Calculated properties

HSE06 predicts that Ga on Al's site next to Y on Al's site in wurtzite AlN in P63mc (charge +1, spin 1/2, about C1 symmetry, nucleus: N with 3 Al at 1.88 to 1.90 Å and 1 Ga at 1.90 Å, 2.85 Å from the atom with the most spin) has a ¹⁴N principal hyperfine coupling constant (smallest in magnitude) of -1.31 MHz, a principal component of A(¹⁴N) with the second-largest magnitude of -1.35 MHz, a ¹⁴N hyperfine A-tensor eigenvalue with the largest absolute value of 11.3 MHz and a core-polarization contribution to the ¹⁴N isotropic hyperfine coupling constant of -4.11 MHz.

HSE06 predicts that Ca on Ga's site next to Mg on Ga's site in wurtzite GaN in P63mc (charge -1, spin 1/2, about Cs symmetry, nucleus: N with 2 Ga at 1.93 Å, 1 Mg at 2.09 Å and 1 Ca at 2.23 Å, with the most spin) has a ¹⁴N principal hyperfine coupling constant (smallest in magnitude) of -11.9 MHz, a principal component of A(¹⁴N) with the second-largest magnitude of -12.1 MHz, a ¹⁴N hyperfine A-tensor eigenvalue with the largest absolute value of 99.7 MHz and a core-polarization contribution to the ¹⁴N isotropic hyperfine coupling constant of -37.6 MHz.